{"formula": "monoclinic Ir3Ge4", "sg": "#12", "xc": "r2SCAN", "real permittivity ε′ at 633 nm": 10, "imaginary part of the dielectric constant at a wavelength of 633 nm": 14}
{"formula": "rhombohedral Ge5Te6", "sg": "#166", "xc": "r2SCAN+rVV10", "real permittivity ε′ at 633 nm": 16, "imaginary part of the dielectric constant at a wavelength of 633 nm": 44}
{"formula": "tetragonal PtMg2BaGe", "sg": "#107", "xc": "r2SCAN", "real permittivity ε′ at 633 nm": -1.6, "imaginary part of the dielectric constant at a wavelength of 633 nm": 19}
{"formula": "hexagonal Be2Zr", "sg": "#191", "xc": "r2SCAN", "real permittivity ε′ at 633 nm": -6.6, "imaginary part of the dielectric constant at a wavelength of 633 nm": 12}
{"formula": "SrPd3Sn", "sg": "Imma", "xc": "r2SCAN", "real permittivity ε′ at 633 nm": 0.44, "imaginary part of the dielectric constant at a wavelength of 633 nm": 15}
{"formula": "tetragonal In2Ag2Ba", "sg": "#139", "xc": "r2SCAN", "real permittivity ε′ at 633 nm": -15, "imaginary part of the dielectric constant at a wavelength of 633 nm": 11}
{"formula": "tetragonal InAu2GeTe4", "sg": "#82", "xc": "r2SCAN+rVV10", "real permittivity ε′ at 633 nm": 11, "imaginary part of the dielectric constant at a wavelength of 633 nm": 12}
{"formula": "PdIn", "sg": "Cmcm", "xc": "r2SCAN", "real permittivity ε′ at 633 nm": -11, "imaginary part of the dielectric constant at a wavelength of 633 nm": 6.8}
{"formula": "tetragonal Ga2InIr5Y2", "sg": "#127", "xc": "r2SCAN", "real permittivity ε′ at 633 nm": -0.13, "imaginary part of the dielectric constant at a wavelength of 633 nm": 16}
{"formula": "orthorhombic Al4AuCa", "sg": "#63", "xc": "r2SCAN", "real permittivity ε′ at 633 nm": -1.6, "imaginary part of the dielectric constant at a wavelength of 633 nm": 29}
{"formula": "cubic InIrCoTi", "sg": "#216", "xc": "r2SCAN", "real permittivity ε′ at 633 nm": 19, "imaginary part of the dielectric constant at a wavelength of 633 nm": 17}
{"formula": "cubic Ga6Ir7Y4", "sg": "#229", "xc": "r2SCAN", "real permittivity ε′ at 633 nm": 7.9, "imaginary part of the dielectric constant at a wavelength of 633 nm": 15}
{"formula": "cubic Pt6Cr2B", "sg": "#225", "xc": "r2SCAN", "real permittivity ε′ at 633 nm": -1.6, "imaginary part of the dielectric constant at a wavelength of 633 nm": 32}
{"formula": "Sr2Cu5Si3", "sg": "Ibam", "xc": "r2SCAN", "real permittivity ε′ at 633 nm": -8.0, "imaginary part of the dielectric constant at a wavelength of 633 nm": 13}
{"formula": "tetragonal GaCuMg6", "sg": "#139", "xc": "r2SCAN", "real permittivity ε′ at 633 nm": -33, "imaginary part of the dielectric constant at a wavelength of 633 nm": 16}
{"formula": "monoclinic PaCuKS4", "sg": "#11", "xc": "r2SCAN", "real permittivity ε′ at 633 nm": 7.9, "imaginary part of the dielectric constant at a wavelength of 633 nm": 9.8}